DFT results

crystal & symmetry & system & theory & remark & result \\
\hline
tetragonal NaCdPO$_{4}$ & I$\bar{4}$ & (100) plane strained biaxially by +3%, remaining dimensions unchanged & DFT-PBEsol & without LO-TO splitting & top zone-centre optical mode 975 1/cm \\
tetragonal CuHf$_{2}$As$_{3}$ & P$\bar{4}$m2 & - & DFT (r2SCAN) & - & electronic DOS in a window of about ±0.2 eV centered on the Fermi energy 0.334 states/eV per atom \\
rhombohedral MnZnSn$_{2}$O$_{6}$ & R3 & - & DFT (r2SCAN) & without LO-TO splitting & top zone-centre optical mode 620 1/cm \\
trigonal Ba$_{2}$Zn$_{2}$O$_{2}$SeTe & P3m1 & - & DFT-PBEsol & - & reciprocal of the direction-averaged inverse hole effective mass 0.322 mₑ; VRH shear modulus G 23.93 GPa; Young's modulus (Voigt–Reuss–Hill average) 62.19 GPa; C$_{11}$ 92.82 GPa; C$_{12}$ 47.79 GPa \\
tetragonal CaAuSi$_{3}$ & I4mm & - & rev-vdW-DF2 & - & mean atomic volume 18.6 Å³/atom \\
HfSeH2 & Pmn21 & +1% uniaxial strain along [100] & hybrid DFT (HSE06) & - & computed E$_{g}$ (direct) 0.800 eV; strain energy E$_{s}$ 0.765 meV/atom; tension-positive uniaxial stress 2.211 GPa \\
orthorhombic Sr$_{2}$IrPtN$_{2}$ & Pmmm & - & DFT (r2SCAN) & - & EPC constant λ 0.105; electron mean free path (EMFP) at 300 K 35.58 nm \\
trigonal Cd$_{2}$B & P$\bar{3}$m1 & - & DFT (LDA) & - & electronic DOS in a window of about ±0.2 eV centered on the Fermi energy 0.317 states/eV per atom \\